First-principles data

formula, symmetry, case, theory, remark, mean atomic volume [Å^3/atom]
Ga2Al2N3P, P3m1, -, PET-OMat-S (machine-learned potential), -, 13.1
As2CuSn, "I-42d, No. 122", -, DFT (PBEsol), -, 23.5
BiCd4, "P-3m1, No. 164", -, PET-OMat-S (machine-learned potential), -, 25.6
Mg2O3Zn, "Cc, No. 9", +1.2% (001) biaxial strain, DFT (r2SCAN), -, 12.0
FeGe4Pd2RuSr2, "C222, No. 21", -, hybrid DFT (HSE06), doubtful: the cell isn't fully relaxed, 19.5
BaGe2Zn2, "I4/mmm, No. 139", -, DFT (r2SCAN), -, 21.6
BaCa3Ge8, R32, -1.5% uniaxial strain along [0001], DFT (PBEsol), -, 24.1
Al5PtZn, "P4/mmm, No. 123", -, r²SCAN-L, -, 16.5
KS8, I4/mmm, -, HISS, -, 31.0
half-Heusler TaFeSb, F-43m, -, PET-OMat-S (machine-learned potential), -, 17.6
B3N2P, I-4m2, at 10 GPa, DFT (PBEsol), -, 7.3
ordered Si0.5Sn0.5, "R-3m, No. 166", -, DFT (PBEsol), -, 26.6
ordered RbLi2P0.5Sb0.5, "Pmm2, No. 25", -, DFT (PBEsol), -, 25.8
Br6HgLaRb, "P312, No. 149", 1 GPa, SevenNet-0 (machine-learned potential), -, 38.2
CsGeI6Sb, "P312, No. 149", 4 GPa, MACE-MPA-0 (machine-learned potential), -, 40.0
Ni5Zr, "Cmmm, No. 65", -, EAM (force field), -, 12.0